DFT results

At the rev-vdW-DF2 level, a 2D form of WMoS3Te in No. 6 (1 layer) (remark: doubtful) shows an ionisation energy of 5.16 eV.
According to N12-SX, the KYO2 (11-20) surface in No. 194 (6.9 Å film) has an EA of 0.95 eV.
At the r2SCAN+SOC level, Cu3Ti-type Cu3Sn shows a density of states within about 0.2 eV of the Fermi energy of 0.259 states/eV per atom.
At the vdW-DF-cx level, a neutral Pd self-interstitial (Pd_{i}) in LuPd2Si2 in No. 139 (25-atom cell, from the pure elements) (remark: doubtful: it includes the strain energy of another functional's geometry) shows a formation energy E_f of 1.28 eV.